amorphous InGaZnO₄ surface model (OH coverage = 6.9 nm⁻²), band of the O-H stretch of OH bonded to Ga and In (one mode per cell) at the reacting site before the step O-H* + O-AlMe2* → (O)2AlMe* + CH4 (earlier: AlMe3 monomer binds at O-H and loses Me as CH4), 1.2 nm² supercell / rev-vdW-DF2 (remark: not checked against measurements; one small patch, and a learned potential made the glass) / IR band intensity per simulation cell (electric field along the surface normal): 22 km/mol
B- and P-doped silica glass with B:P:Si = 3:2:14 (simulated as Si₂₈B₆P₄O₇₅), reaction B-O + CH3OH → B-OCH3 + H-O of one molecule with one B-O bond, one typical site, d(B–O) = 1.36 Å, ∠B–O–Si = 139°, attacked B coordination 3 O, leaving O coordination 1 B + 1 Si / rev-vdW-DF2 on r²SCAN+rVV10 geometries (remark: not checked against measurements; the glass is a bond-switching model; other bonds change too) / energy of the pre-reaction complex relative to the gas-phase molecule and the bare glass: -0.32 eV
HfZrO4 (Pc), Al on Zr's site next to interstitial H, net spin 1 μB at charge -1 and 0 μB at charge -2, in a metastable form at charge -1 / HISS (remark: one charge is never the lowest (negative U); this method missed its lab check) / (−1/−2) thermodynamic transition level above the valence band edge: 3.06 eV / (−1/−2) thermodynamic transition level below the conduction band edge: 3.43 eV
amorphous-phase La₂Si₂O₇, one He atom, at one cell's bottleneck, in a ring of 3 La, 1 Si and 4 O atoms, centred 1.87 Å from the nearest atom of the undisturbed glass, closest contact He to O 2.09 Å / transition-state theory on r²SCAN+rVV10 (remark: not checked against measurements; a learned potential made the glass; uncertain by an order of magnitude or more; a real film may be far more permeable) / log10 permeability coefficient (mol m⁻¹ s⁻¹ Pa⁻¹) for that cell at 25 °C, dilute gas: -32.7 / log10 permeability coefficient (mol m⁻¹ s⁻¹ Pa⁻¹) for that cell at 200 °C, dilute gas: -25.5 / log10 permeability coefficient (mol m⁻¹ s⁻¹ Pa⁻¹) for that cell at 400 °C, dilute gas: -21.9 / log10 permeability coefficient (mol m⁻¹ s⁻¹ Pa⁻¹) for that cell at 900 °C, dilute gas: -18.2
H-terminated InN(0001̄), reaction Ga(C2H5)3(g) + H* → Ga(C2H5)2* + C2H6(g) (exchange with a surface group; the molecule's C atom bonds to the surface group's H atom, and the rest of the molecule stays on the surface) at a surface N atom, H adatoms at 0.75 per surface atom, 1.30 nm² cell / transition-state theory on HSE06-D3(BJ)//r²SCAN+rVV10 (remark: not checked against measurements) / log10 k_ads→TS (k in s⁻¹) at 400 °C: 2.6 / log10 k_ads→TS (k in s⁻¹) at 550 °C: 4.6 / log10 k_ads→TS (k in s⁻¹) at 700 °C: 5.9
the gas-phase oxidative addition NbCp(CO)3 + Si2H6 → Nb(SiH3)2Cp(CO)3 / PBE0-D3(BJ)//ωB97X-D3(BJ) (remark: the same calculation in ωB97M-V missed its lab check on transition metals' reaction enthalpies) / enthalpy of reaction at 298 K: -136.0 kJ mol⁻¹
amorphous oxide of In and Zn in the atomic ratio 5:1, 13 non-hydroxyl O atoms (those within 4 Å of the defect) at interstitial H (charge -1; as a hydroxyl; nearest metals In at 2.6 Å, In at 2.8 Å, In at 2.8 Å, In at 2.8 Å and In at 2.8 Å) / r²SCAN (remark: not checked against measurements; a learned potential made the glass; it may ionize in a larger cell; metals trap two of the electrons, and in HSE06 such forms are almost never as stable as charge +1; includes a lasting rearrangement of the glass; without the cell's charged background, about 0.2 eV higher per unit of positive charge) / mean O 1s binding energy shift in the initial-state approximation, relative to the same atoms without the defect: -0.16 eV
solid Cr(C6H6FN)(CO)3 (C6H6FN has SMILES Nc1ccc(F)cc1), molecular crystal, space group Pnma, 4 formula units per primitive cell / rev-vdW-DF2 (remark: this method missed its lab check on differences between like compounds; this functional's sublimation energies depend on the pseudopotentials) / sublimation energy at 0 K without ZPE: 126.0 kJ mol⁻¹ / enthalpy change on sublimation at 298 K: 119.4 kJ mol⁻¹ / energy cost of breaking up the lattice into free molecules without geometry relaxation: 134.5 kJ mol⁻¹ / molecular relaxation energy (gas-phase minimum minus isolated molecule at its crystal geometry): -8.5 kJ mol⁻¹
intermetallic Al₃Sc (Pm3̄m), aluminum-site potassium (K_Al), Δμ_i ≤ 0 and vacancy E_f ≥ 0 as the only bounds on the rich limits, no limits from other compounds / PBEsol on r²SCAN geometries (remark: not checked against measurements) / solution energy of K under Al-rich conditions, relative to bulk K: 4.12 eV / solution energy of K under Sc-rich conditions, relative to bulk K: 3.49 eV
adlayer of acac on Rh(100), 1.82 nm² cell, acac: acetylacetonate / RPBE//rev-vdW-DF2 (remark: not checked against measurements) / Ē_f per adsorbate (θ = 3.9 nm⁻², zero of energy: CH₄(g), H₂O(g), H₂(g)): 7.21 eV / Ē_f per adsorbate (θ = 4.4 nm⁻², zero of energy: CH₄(g), H₂O(g), H₂(g)): 7.48 eV / Ē_f per adsorbate (θ = 5.0 nm⁻², zero of energy: CH₄(g), H₂O(g), H₂(g)): 7.74 eV
hydroxylated (001) surface of monoclinic ZrO₂ with 7.5 bridging OH groups per nm², band of the O-H stretch of hydrogen-bonded OH bonded to two Zr (the higher in wavenumber of 2 such; one mode per cell) at the reacting site after the step O-H* + MoO2Cl2 → O-MoO2Cl* + HCl, 1.1 nm² supercell / r²SCAN+rVV10 (remark: such values missed their lab check in r2SCAN+rVV10; the product may have lower forms) / harmonic frequency ω: 3441 cm-1 / ω_harm (D in place of H): 2505 cm-1
amorphous oxide of In and Zn in the atomic ratio 1:2, Zn atom (bonded to 4 O; 3.44 Å from the defect) at interstitial H (charge -1; as H on metal; nearest metals Zn at 1.6 Å, Zn at 1.8 Å, Zn at 2.5 Å, In at 2.9 Å and Zn at 3.3 Å) / r²SCAN (remark: such values missed their lab check; a learned potential made the glass; usually not the lowest form at this charge) / zinc-67 quadrupolar coupling C_Q: 20.2 MHz / η (EFG): 0.48
Ga at the Si site near the SiO₂-on-Al₀.₂₅Ga₀.₇₅N polar-face interfaces, 2.3 Å into the a-SiO₂ layer from interface 1 with the (0001) metal face of Al₀.₂₅Ga₀.₇₅N, bonded to 4 O / HSE06 (remark: one site in one model; a metastable level; includes a wider rearrangement of the stack; this method missed its lab check; includes rebonding) / trap energy E_T − E_v in Al₀.₂₅Ga₀.₇₅N band-edge reference, vertical transition 0 → -1: 2.87 eV / energy gained by relaxing the defect in charge state -1 from the geometry of charge state 0: 2.63 eV / ΔQ between the relaxed geometries of charge states 0 and -1: 18.5 amu^½ Å
GaAs (gallium arsenide) (F4̄3m), substitutional Sb on the As site at the Ga-core 90° Shockley partial, Burgers vector 1/6⟨112⟩, line along ⟨110⟩, glide plane (111), core structure: glide set, with the double-period reconstruction, one defect per 16.0 Å of line / r²SCAN (remark: not checked against measurements) / core-site defect level (+2/0) above bulk E_v: 0.26 eV
initially clean Nb(110) after adsorption of 9.8 O atoms per nm², surface unit cell of 0.92 nm² / r²SCAN+rVV10 / Q_Bader (mean) of added O bound to 3 Nb: -1.20 e / mean bonded O-Nb interatomic distance, added O attached to 3 Nb: 2.040 Å
2H-AlN, aluminum-site zirconium adjacent to aluminum-site zirconium (Zr_Al–Zr_Al), charge +1, spin 1/2, about Cs symmetry, nucleus: Zr with 4 N at 2.04 to 2.09 Å, part of the defect and with the most spin, mean of 2 alike / HSE06 (remark: hardly checked against measurements for such a metal; much of the isotropic part may be the PAW potential's error; the isotropic part is numerically unsure by about 3 MHz; the orbital term is left out, and may be large; the isotropic part lacks core polarization) / A(⁹¹Zr) principal value (smallest in magnitude): 6.27 MHz / intermediate-magnitude principal value of the ⁹¹Zr hyperfine tensor: 22.5 MHz / largest-magnitude principal value of the ⁹¹Zr hyperfine tensor: -62.3 MHz